HfMoSn2S8 in C2/m (-0.8% biaxial strain in the (001) plane) was studied in PBEsol+DMFT, where its highest long-lived on-site d-electron moment in the paramagnetic (PM) phase equals 1.179 Bohr magnetons and its maximum short-time (τ = 0) d-shell moment equals 2.049 Bohr magnetons.
Within HSE06, ZrTb3As4 in No. 65 is found to have a V/N of 23 Å³ per atom.
Within HSE06, FeLi2Br5 in No. 8 is found to have a maximum site-projected spin moment of 3.972 Bohr magnetons.
Ga2MnV3C2 in No. 164 (ordered, space group P-3m1, 17% unlike pairs) was studied in PBEsol, where its V/N equals 11 Å³ per atom.
Ir3Fe in No. 139 was studied in PBEsol, where its V/N equals 13 Å³ per atom.
Pt2Se3 in No. 166 was studied in rVV10, where its V/N equals 21 Å³ per atom.
Within rVV10, C4H8N10S8 in P-1 (remark: doubtful) is found to have a CBM effective mass of 1.78 m0.
In experiments on AlAs (zincblende, F-43m), the smallest direct gap is 3.02 eV (300 K). wurtzite AlAs in No. 186 was studied in GW (G0W0 from PBE), where its computed smallest direct gap equals 2.437 eV.
Within HSE06, Au2CaSe2 in No. 164 (remark: doubtful: it includes the strain energy of another functional's geometry) is found to have a ΔE_f of -0.7 eV atom⁻¹.
ordered In0.375Ga0.625Se0.625S0.375 in No. 156 was studied in HSE06+D3(BJ), where its computed smallest direct gap equals 1.672 eV.
TiSeS4 in No. 10 was studied in LDA (remark: doubtful: it relaxed to a cell whose proportions differ from the given one's by over 8%), where its V/N equals 19 Å³ per atom.
Within r2SCAN, Ag6GeSO8 in I41/amd (-0.5% biaxial strain in the (001) plane) is found to have an ε_zz (z normal to the (001) plane) of 0.613 %.